[Ca(H2O)8]^2+ + NH3 <=> [Ca(NH3)(H2O)7]^2+ + H2O (aqueous); ωB97M-V/SMD//B3LYP-D4 with 12 explicit outer waters (remark: this method missed its lab check; the method's mean absolute error on like measurements is 1.8 log units); decadic logarithm of the complexation constant at 25 °C: 2.3; ΔG°_rxn(25 °C): -13.0 kJ mol⁻¹
aqueous equilibrium [Ce(H2O)9]⁴⁺ + C3H2O4²⁻ ⇌ [Ce(C3H3O4)(OH)(H2O)6]²⁺ + 2 H2O, ligand, in any protonation state: malonate; ωB97M-V/SMD//B3LYP-D4 with 12 explicit outer waters (remark: this method missed its lab check; the method's mean absolute error on like measurements is 1.8 log units); decadic logarithm of the complexation constant at 25 °C: 9.4; ΔG°_rxn(25 °C): -53.7 kJ mol⁻¹
aqueous conversion of [Au(H2O)2]⁺ and C6H5N3 into [Au(C6H5N3)(H2O)]⁺ and H2O, ligand, in any protonation state: benzotriazole; ωB97M-V/SMD//B3LYP-D4 with no outer waters (remark: this method missed its lab check; the method's mean absolute error on like measurements is 8.1 log units); decadic logarithm of the complexation constant at 25 °C: 9.2; ΔG°_rxn(25 °C): -52.6 kJ mol⁻¹
solution-phase equilibrium C3H5O3⁻ + [Zn(H2O)6]²⁺ ⇌ [Zn(C3H5O3)(H2O)5]⁺ + H2O (solvent: water), ligand, in any protonation state: L-lactate; PBE0-D3(BJ)/SMD//B3LYP-D4 with 12 explicit outer waters (remark: the same calculation in ωB97M-V/SMD missed its lab check; the method's mean absolute error on like measurements is 2.2 log units); decadic logarithm of the complexation constant at 25 °C: 4.7
the aqueous equilibrium [Ru(H2O)6]²⁺ + C3H4N2 ⇌ [Ru(C3H4N2)(H2O)5]²⁺ + H2O, ligand, in any protonation state: imidazole; DLPNO-CCSD(T)/CBS//B3LYP-D4 plus ωB97M-V/SMD solvation with no outer waters (remark: the same calculation in ωB97M-V/SMD missed its lab check; the method's mean absolute error on like measurements is 9.5 log units); decadic logarithm of the complexation constant at 25 °C: 10.2
the aqueous equilibrium [Cu(H2O)6]²⁺ + C3H5O3⁻ ⇌ [Cu(C3H5O3)(H2O)4]⁺ + 2 H2O, ligand, in any protonation state: L-lactate; r²SCAN-D4/SMD//B3LYP-D4 with no outer waters (remark: the same calculation in ωB97M-V/SMD missed its lab check; the method's mean absolute error on like measurements is 8.8 log units); decadic logarithm of the complexation constant at 25 °C: 9.4
the aqueous equilibrium [In(H2O)6]³⁺ + C2H3N3 ⇌ [In(C2H3N3)(H2O)5]³⁺ + H2O, ligand, in any protonation state: 1,2,3-triazole; r²SCAN-D4/SMD//B3LYP-D4 with no outer waters (remark: the same calculation in ωB97M-V/SMD missed its lab check; the method's mean absolute error on like measurements is 8.8 log units); decadic logarithm of the complexation constant at 25 °C: 1.9
[Mn(NH3)3(H2O)3]^2+ + NH3 <=> [Mn(NH3)4(H2O)2]^2+ + H2O (aqueous); r²SCAN-D4/SMD//B3LYP-D4 with 12 explicit outer waters (remark: the same calculation in ωB97M-V/SMD missed its lab check; the method's mean absolute error on like measurements is 1.9 log units); decadic logarithm of the complexation constant at 25 °C: 1.2
inner-sphere complexation of [AlF(H2O)5]²⁺ with F⁻ in water to give [AlF2(H2O)4]⁺ and H2O; ωB97M-V/SMD//B3LYP-D4 with no outer waters (remark: this method missed its lab check; the method's mean absolute error on like measurements is 8.1 log units); decadic logarithm of the complexation constant at 25 °C: 23.8; ΔG°_rxn(25 °C): -135.7 kJ mol⁻¹
complexation equilibrium [Co(H2O)6]²⁺ + C3H2O4²⁻ ⇌ [Co(C3H2O4)(H2O)4] + 2 H2O in water, ligand, in any protonation state: malonate; ωB97M-V/SMD//B3LYP-D4 with no outer waters (remark: this method missed its lab check; the method's mean absolute error on like measurements is 8.1 log units); decadic logarithm of the complexation constant at 25 °C: 12.8; ΔG°_rxn(25 °C): -72.9 kJ mol⁻¹
anation of aqueous [SiF4(H2O)2] by F⁻ to give [SiF5(H2O)]⁻ and H2O; DLPNO-CCSD(T)/CBS//B3LYP-D4 plus ωB97M-V/SMD solvation with no outer waters (remark: the same calculation in ωB97M-V/SMD missed its lab check; the method's mean absolute error on like measurements is 9.5 log units); decadic logarithm of the complexation constant at 25 °C: 23.1
the aqueous equilibrium [Fe(H2O)6]³⁺ + C5H8NO2⁻ ⇌ [Fe(C5H9NO2)(OH)(H2O)4]²⁺ + H2O, ligand, in any protonation state: L-prolinate; LC-ωPBE-D3(BJ)/SMD//B3LYP-D4 with no outer waters (remark: the same calculation in ωB97M-V/SMD missed its lab check; the method's mean absolute error on like measurements is 8.8 log units); decadic logarithm of the complexation constant at 25 °C: 27.0